Calculated properties

With PBEsol ΔSCF on r²SCAN+rVV10 geometries, we obtain for a surface Zr atom (bonded to 6 O; 1.2 Å below the adsorbate-free surface's top heavy atom) beside the adsorbed product of the step O-H* + (O)2Zr(C5H5)(NMe2)* → (O)3Zr(C5H5)* + HNMe2 (earlier: ZrCp(NMe2)3 binds at O-H and loses NMe2 as HNMe2, then the grafted group loses NMe2 as HNMe2 to another O-H) on hydroxylated m-ZrO₂(-111) slab with 4.5 bridge-bonded OH per nm² of surface (surface concentration Γ = 0.75 nm⁻²) (remark: its lab check passed, but had no case like this; the product may have lower forms; less sure for a transition metal in a compound) a Zr 3d5/2 core-level shift with respect to the substrate line of 0.51 eV.